When Co on the Pd site (Co_Pd) in MnFe3PdNi in Pm, no. 6 (on 1 of 6 sublattice sites) is calculated with r²SCAN+rVV10 (remark: doubtful: it includes the strain energy of another functional's geometry), the substitution energy is 0.27 eV.